Simulation summary

formula  case  method  remark  ΔEa,app (covered − clean), with gas-phase reference states [eV]
reaction MoH2Cp2* → MoH2(Cp)* + (Cp)* on Mo(110) precovered with 1.1 (Cp) per nm²  cell cross-section 1.75 nm^2  optB88-vdW//rev-vdW-DF2  the same calculation in rev-vdW-DF2 missed its lab check on clean surfaces' barriers; the clean surface was searched harder than the layer  0.19